First-principles data

Formula  Symmetry  Method  Volume [Å³/atom]
YCaPS  R3m, #160  PET-MAD-S 1.6 (machine-learned potential)  24
SnPb4Se2Te3  Cm, #8  GGA-PBEsol  31
Sn7Au2Ni4  C2/m, #12  r2SCAN+rVV10  19
Pt2Pd2Sn  C2/m  GGA-PBEsol  16
PbCa2Br6  P-31m, #162  HSE06 hybrid DFT  35
SnGe2SiSe8  P2, #3  GGA-PBEsol  28
Pd2HfMg  Cmmm, #65  GGA-PBEsol  17
Sn3RhRu2U3  P-6, #174  PET-OMat-S (machine-learned potential)  21
CoCs2Se2F  P-3m1, #164  PET-OMat-S (machine-learned potential)  25
TaGaSrO5  C2/c, #15  GGA-PBEsol  14
GaIn2Te2Se  I4mm, #107  r2SCAN meta-GGA  27
stannite Cu2HgSiTe4  I-42m  SevenNet-0 (machine-learned potential)  29